{"formula": "hcp Co", "sg": "P63/mmc", "case": "Cr substituting for Co, 1 in 36", "xc": "BEEF-vdW", "remark": "doubtful", "D(E) averaged from about 0.4 eV below to about 0.4 eV above EF [states/eV per atom]": 0.939, "degree of spin polarisation around EF [%]": -55.99, "M_tot per cell [μ_B]": 51.61, "maximum site-projected spin moment [μ_B]": 2.116}